{"formula": "TaMo2Sn", "sg": "P4/nmm, no. 129", "case": "treated as non-magnetic", "xc": "r2SCAN", "mass per unit volume [g/cm³]": 10.83, "cohesive energy per atom [eV per atom]": 5.48, "DOS at the Fermi level [per eV per atom]": 0.893}
{"formula": "Fe2Cr3O12", "sg": "R-3, no. 148", "xc": "r2SCAN+U", "ΔEf [eV per atom]": -1.63}